First-principles data

formula & symmetry & case & method & work function [eV] & experimental value \\
\hline
orthorhombic TiNbMo$_{2}$(010) surface & #44 & 4.4 Å film & LDA & 4.23 & - \\
tetragonal LaIrSi$_{3}$(100) surface & #107 & 4.3 Å film & PBE & 3.97 & - \\
W$_{2}$TaMoSe$_{8}$ & - & 2D slab & PBE & 5.32 & - \\
bcc Fe & Im-3m & (001) surface, 9.8 Å film & PBE & 3.41 & work function = 4.68 eV (bcc, single crystal, (001) face) \\